DFT results

- m-ZrO₂, S_O defect, Wyckoff position 4e, coordinated by 3 Zr and 1 O at an average distance of 2.21 Å: r²SCAN S displacement from the ideal lattice site, charge state +4 1.97 Å